DFT results

formula  symmetry  theory  electronic DOS in a window of about ±0.2 eV centered on the Fermi energy [states/eV per atom]
PtZrSi  P6_3mc  MVS  0.224